Compound; System; Method; Remark; Hole capture barrier from Marcus theory (initial charge state 0) [eV]
monoclinic Ga2O3; silver-on-gallium substitution, on Ga bonded to 6 O at 2.00 Å on average, magnetization 1 μB per cell at charge +1 and 2 μB per cell at charge 0; hybrid DFT (HSE06); "the host also self-traps holes; such barriers missed their lab check, and real ones can be far lower"; 0.00